DFT (r2SCAN) gives Ru replacing Ni at the coincidence-site interface joining the (110) face of NiAl to the N-terminated (000-1) face of wurtzite AlN (substituting for Ni 2.9 Å from the interface plane, one solute atom per 0.93 nm², matched at 8:11 surface cells, rotated by 12.4°, AlN strained by 3.7% and -2.7%) (remark: not checked against measurements; an idealized interface, with no sites tried inside the AlN) a segregation energy from a substitutional site in bulk NiAl (negative if bound) of -0.11 eV.